Computed values

Task: estimate the DFT (PBEsol) result for neutral interstitial Ne in Y2Sn3Sb [I41/amd, #141] (cell size N_atoms = 24).
Answer: density of states within about 0.4 eV of the Fermi energy 0.345 states/eV per atom

Task: estimate the r2SCAN meta-GGA result for a Pt-on-Ir substitution (site 1 of 3) in Ir5Al [Cmmm, #65] (1 of 30 replaced).
Answer: length of lattice vector a 3.842 Å, b 11.61 Å, lattice parameter c 3.807 Å, avg. dopant–NN distance (12 neighbors) 2.741 Å and ΔV/V (per-atom volumes) 0.201 %